Calculated properties

DFT-r2SCAN predicts that Ca2InN4Sb(110) (No. 31) has a surface energy of 0.9 J/m2. DFT-r2SCAN gives Au2BaSr2(102) (No. 11) a surface energy of 0.5 J/m2. DFT-r2SCAN gives Hf3N4Y2(10-14) (No. 164) a surface energy of 1.7 J/m2. DFT-r2SCAN predicts that In6O7Si2(10-10) (No. 147) has a surface energy of 0.2 J/m2. DFT-r2SCAN predicts that N2Zr5(112) (No. 15) has a surface energy of 1.9 J/m2. DFT-r2SCAN predicts that MnOs3(10-10) (No. 194) has a surface energy of 2.9 J/m2. r2SCAN+U predicts that Ni4O8Sr(0001) (No. 166) has a surface energy of 0.8 J/m2. DFT-r2SCAN predicts that the (311) surface of Cu3VSe4 (P-43m) (remark: may be polar) has a surface energy of 0.6 J/m2. r2SCAN+rVV10 predicts that olivine-type Mg2S4Sn(121) has a surface energy of 0.7 J/m2. r2SCAN+rVV10 predicts that the (20-1) surface of C2F6 (C2/m) has a surface energy of 0.1 J/m2. DFT-r2SCAN predicts that zincblende AsB(211) (remark: may be polar) has a surface energy of 1.9 J/m2. r2SCAN+rVV10 predicts that Be2CuGaSe4(110) (No. 82) has a surface energy of 1.0 J/m2. DFT-r2SCAN gives the (11-21) surface of LaMn2Ni3 (P6/mmm) a surface energy of 1.6 J/m2. r2SCAN+U predicts that the (11-21) surface of alpha-quartz BeF2 (P3121) has a surface energy of 0.9 J/m2. r2SCAN+rVV10 predicts that GeNa2O4Zn(032) (No. 7) (remark: may be polar) has a surface energy of 0.9 J/m2. DFT-PBEsol gives Hf3N4Y(0001) (No. 166) a surface energy of 2.4 J/m2.